Calculated properties

orthorhombic AgScSe4Sn (space group No. 74) was studied in r²SCAN+rVV10, where its interband ε2 (0.5 eV) equals 3.5, its interband ε2 (0.75 eV) equals 2.9, its interband ε2 (1 eV) equals 2.4, its interband ε2 (1.25 eV) equals 2.6, its interband ε2 (1.5 eV) equals 3.5 and its interband ε2 (2 eV) equals 3.9.
Within r2SCAN meta-GGA, tetragonal Cu2SmSn2 (space group No. 129) is found to have an interband ε2 (3 eV) of 14 and an interband ε2 (5 eV) of 8.0.
tetragonal Fe2PdRh3 (space group No. 123) was studied in r2SCAN meta-GGA, where its interband ε2 (3 eV) equals 20 and its interband ε2 (5 eV) equals 6.1.
Within r2SCAN meta-GGA, Zr4Ru7P6 (space group Im-3m) is found to have an interband ε2 (0.5 eV) of 12, an interband ε2 (0.75 eV) of 15, an interband ε2 (1 eV) of 15, an interband ε2 (1.25 eV) of 22, an interband ε2 (1.5 eV) of 29 and an interband ε2 (2 eV) of 19.
Within r2SCAN meta-GGA, Zr3C2O (space group C2/m) is found to have an interband ε2 (3 eV) of 5.0 and an interband ε2 (5 eV) of 8.8.
cubic InPdYZn (space group No. 216) was studied in r2SCAN meta-GGA, where its interband ε2 (3 eV) equals 10 and its interband ε2 (5 eV) equals 10.
Within r2SCAN meta-GGA, Heusler Cu2GaSc (space group No. 225) is found to have an interband ε2 (3 eV) of 11 and an interband ε2 (5 eV) of 10.
hexagonal MnN (space group No. 194) was studied in r2SCAN meta-GGA, where its interband ε2 (0.5 eV) equals 60, its interband ε2 (0.75 eV) equals 35, its interband ε2 (1 eV) equals 24, its interband ε2 (1.25 eV) equals 18, its interband ε2 (1.5 eV) equals 15 and its interband ε2 (2 eV) equals 13.
Within r2SCAN meta-GGA, Pt3B (space group P2221) is found to have an interband ε2 (0.5 eV) of 77, an interband ε2 (0.75 eV) of 48, an interband ε2 (1 eV) of 32, an interband ε2 (1.25 eV) of 29, an interband ε2 (1.5 eV) of 25 and an interband ε2 (2 eV) of 20.
trigonal Be8NbW3 (space group No. 156) was studied in r2SCAN meta-GGA, where its interband ε2 (3 eV) equals 20 and its interband ε2 (5 eV) equals 10.
monoclinic Nb5Se8Sn (space group No. 12) was studied in r2SCAN meta-GGA, where its interband ε2 (0.5 eV) equals 39, its interband ε2 (0.75 eV) equals 23, its interband ε2 (1 eV) equals 23, its interband ε2 (1.25 eV) equals 24, its interband ε2 (1.5 eV) equals 20 and its interband ε2 (2 eV) equals 16.
Within r2SCAN meta-GGA, orthorhombic As4P2Pd6Sr3 (space group No. 71) is found to have an interband ε2 (3 eV) of 9.0 and an interband ε2 (5 eV) of 6.3.
tetragonal Ru2Si2SrY (space group No. 99) was studied in r2SCAN meta-GGA, where its interband ε2 (3 eV) equals 9.5 and its interband ε2 (5 eV) equals 7.4.
monoclinic Au2InMg (space group No. 10) was studied in r2SCAN meta-GGA, where its interband ε2 (3 eV) equals 4.7 and its interband ε2 (5 eV) equals 3.1.
Within r2SCAN meta-GGA, monoclinic AuBaMg11 (space group No. 12) is found to have an interband ε2 (0.5 eV) of 139, an interband ε2 (0.75 eV) of 79, an interband ε2 (1 eV) of 45, an interband ε2 (1.25 eV) of 38, an interband ε2 (1.5 eV) of 32 and an interband ε2 (2 eV) of 15.
Within r2SCAN meta-GGA, hexagonal CuMgSn (space group No. 186) is found to have an interband ε2 (0.5 eV) of 29, an interband ε2 (0.75 eV) of 13, an interband ε2 (1 eV) of 18, an interband ε2 (1.25 eV) of 12, an interband ε2 (1.5 eV) of 12 and an interband ε2 (2 eV) of 15.
Within r2SCAN meta-GGA, monoclinic CuInSn (space group No. 12) is found to have an interband ε2 (0.5 eV) of 101, an interband ε2 (0.75 eV) of 115, an interband ε2 (1 eV) of 79, an interband ε2 (1.25 eV) of 60, an interband ε2 (1.5 eV) of 47 and an interband ε2 (2 eV) of 22.
thiospinel CoNi2S4 (space group No. 227) was studied in r2SCAN meta-GGA, where its interband ε2 (0.5 eV) equals 34, its interband ε2 (0.75 eV) equals 23, its interband ε2 (1 eV) equals 27, its interband ε2 (1.25 eV) equals 17, its interband ε2 (1.5 eV) equals 14 and its interband ε2 (2 eV) equals 16.
rhombohedral AgAu4InMg2 (space group No. 166) was studied in r2SCAN meta-GGA, where its interband ε2 (0.5 eV) equals 91, its interband ε2 (0.75 eV) equals 50, its interband ε2 (1 eV) equals 32, its interband ε2 (1.25 eV) equals 20, its interband ε2 (1.5 eV) equals 22 and its interband ε2 (2 eV) equals 20.
Within r2SCAN meta-GGA, tetragonal ordered Mg2In2.5Ga0.5 (space group No. 123) is found to have an interband ε2 (3 eV) of 6.9 and an interband ε2 (5 eV) of 1.2.
Within r²SCAN+rVV10, monoclinic As2La6SSe3 (space group No. 12) is found to have an interband ε2 (3 eV) of 4.1 and an interband ε2 (5 eV) of 7.0.
cubic V3W (space group No. 225) was studied in r2SCAN meta-GGA, where its interband ε2 (0.5 eV) equals 128, its interband ε2 (0.75 eV) equals 74, its interband ε2 (1 eV) equals 27, its interband ε2 (1.25 eV) equals 20, its interband ε2 (1.5 eV) equals 22 and its interband ε2 (2 eV) equals 24.
Within r2SCAN meta-GGA, cubic CoInPtSc (space group No. 216) is found to have an interband ε2 (0.5 eV) of 35, an interband ε2 (0.75 eV) of 9.4, an interband ε2 (1 eV) of 12, an interband ε2 (1.25 eV) of 34, an interband ε2 (1.5 eV) of 26 and an interband ε2 (2 eV) of 15.
Within r2SCAN meta-GGA, orthorhombic B4NiZr (space group No. 65) is found to have an interband ε2 (3 eV) of 12 and an interband ε2 (5 eV) of 9.8.
monoclinic Rh3Se2 (space group No. 15) was studied in r2SCAN meta-GGA, where its interband ε2 (0.5 eV) equals 50, its interband ε2 (0.75 eV) equals 43, its interband ε2 (1 eV) equals 40, its interband ε2 (1.25 eV) equals 38, its interband ε2 (1.5 eV) equals 33 and its interband ε2 (2 eV) equals 25.
Within r2SCAN meta-GGA, tetragonal In2Ni2PtSc5 (space group No. 127) is found to have an interband ε2 (3 eV) of 13 and an interband ε2 (5 eV) of 9.3.
trigonal FeMnV (space group No. 156) was studied in r2SCAN meta-GGA, where its interband ε2 (3 eV) equals 22 and its interband ε2 (5 eV) equals 9.1.
Within r2SCAN meta-GGA, monoclinic Ag6Al5Zn (space group No. 12) is found to have an interband ε2 (3 eV) of 13 and an interband ε2 (5 eV) of 2.6.
Within r2SCAN meta-GGA, tetragonal Co2PdRh (space group No. 123) is found to have an interband ε2 (0.5 eV) of 60, an interband ε2 (0.75 eV) of 56, an interband ε2 (1 eV) of 50, an interband ε2 (1.25 eV) of 42, an interband ε2 (1.5 eV) of 37 and an interband ε2 (2 eV) of 25.
Within r2SCAN meta-GGA, tetragonal Ca2GaGe3Zn4 (space group No. 115) is found to have an interband ε2 (3 eV) of 23 and an interband ε2 (5 eV) of 6.7.
cubic NiTiZn3 (space group No. 221) was studied in r2SCAN meta-GGA, where its interband ε2 (3 eV) equals 15 and its interband ε2 (5 eV) equals 9.4.
HfIr7 (space group Fm-3m) was studied in r2SCAN meta-GGA, where its interband ε2 (0.5 eV) equals 94, its interband ε2 (0.75 eV) equals 83, its interband ε2 (1 eV) equals 42, its interband ε2 (1.25 eV) equals 40, its interband ε2 (1.5 eV) equals 38 and its interband ε2 (2 eV) equals 30.